crystal	space group	method	remark	result
CaMg₁₅	P6̄m2	DFT (r2SCAN)	-	worst-axis ρ0λ 18.4 ×10⁻¹⁶ Ω m²
LaPd2SbP	P4/nmm	DFT (r2SCAN)	metallic, and in good metals electrons carry most of the heat	B/G 3.06; longitudinal acoustic velocity 4.45 km/s; shear wave velocity 2.12 km/s; mean sound velocity vm 2.39 km/s; Debye temperature (ΘD) 260 K; minimum lattice thermal conductivity 0.65 W m-1 K-1
LaRh₃SnB	Cmcm	DFT (r2SCAN)	-	per-atom electron population of the occupied Sn(5s) states 1.3; band center ε_5s − EF of occupied Sn states -8.07 eV; per-atom electron population of the occupied Sn(5p) states 2.6; band center ε_5p − EF of occupied Sn states -3.14 eV; per-atom electron population of the occupied B(2p) states 2.3; band center ε_2p − EF of occupied B states -4.47 eV
La2Ag4ZnAl3	P-4m2	DFT (r2SCAN)	-	elastic constant C11 122 GPa; elastic constant C12 43.8 GPa; elastic constant C13 74.5 GPa; elastic constant C33 94.3 GPa; elastic constant C44 33.3 GPa; elastic constant C66 18.3 GPa
TaRhIrGa	I4̄m2	DFT (r2SCAN)	-	plasma energy ħω_p 2.64 eV; √⟨v_F²⟩ 4.49 ×10⁵ m/s; electrical resistivity times electron MFP 38.3 ×10⁻¹⁶ Ω m²; smallest intraband plasma frequency 1.75 eV; largest principal value of ωp 3.85 eV; ρλ product along the best axis 19.7 ×10⁻¹⁶ Ω m²
Fe₇Si₄O₁₆	P2₁/c	hybrid DFT (HSE06)	-	computed VBM–CBM gap 1.75 eV
Sr2Au2Sn	C2/c	DFT (r2SCAN)	-	average volume of strontium atoms by Bader partitioning 20.0 Å³; average volume of gold atoms by Bader partitioning 30.7 Å³; average volume of tin atoms by Bader partitioning 34.5 Å³
Rb₂TlInCl₆	P2₁/c	r2SCAN+rVV10	-	average volume of rubidium atoms by Bader partitioning 28.5 Å³; average volume of thallium atoms by Bader partitioning 30.7 Å³; average volume of indium atoms by Bader partitioning 13.6 Å³; average volume of chlorine atoms by Bader partitioning 34.0 Å³